C diffusion along the coincidence-site-lattice interface between Cu(111) and Ta-terminated WC-structured TaN(0001), matched at 4:3 surface cells, rotated by 30°, TaN strained by -0.6% and -0.6% by r2SCAN (remark: this method missed its lab check; an idealized interface; some host atoms leave their sites in the lowest form) → relative stability of the C interstitial (energy above the lowest-energy C state there) 0.00 eV